Ca₂CdPBi (Cmc2₁) by GAM → volume 28.7 Å³/atom
MgHg₂Zn₃Se₆ (Pmm2) by PBEsol → hole mass (harmonic mean over directions) 0.133 m_e, median energy of the optical transitions 4.256 eV